First-principles data

r2SCAN+rVV10 predicts that the ligand transfer F* + Al(CH3)3 → CH3* + AlF(CH3)2, which hands CH3 to a top Y atom (originally bonded to 3 O and 3 F) on fluorinated Y2O3(111) surface of the bixbyite phase at a F coverage of 3.1 nm⁻² (1.94 nm² cell) (remark: the reagent may bind far more strongly at the surface's O) has a zero-point correction to the adsorption energy before reaction of 0.02 eV. r2SCAN+rVV10 gives the reaction O-H* + ZnCl2 → O-ZnCl* + HCl (first ligand exchange) on hydroxylated β-Ga2O3(010) with 5.8 terminal and 5.8 bridging OH/nm² (1.37 nm² cell) a zero-point energy correction to the adsorption energy before reaction of 0.03 eV.